| Compound | Symmetry | System | Functional | Remark | CBM depth below vacuum [eV] |
|---|---|---|---|---|---|
| PtZrSSe₃ | Pm, #6 | isolated sheet, 2L | HSE06+D3 | doubtful | 4.58 |
| Ac₂S₂Te(101̄1) | P3̄m1, #164 | slab thickness = 11.1 Å | r2SCAN+SOC | - | 1.45 |
| TlHClBr(010) | Cm, #8 | slab thickness = 10.0 Å | DFT-PBEsol | - | 2.47 |
| RbLiRhF6 | P312 | (11-20) surface, 5.3 Å film | DFT-PBEsol | - | 6.75 |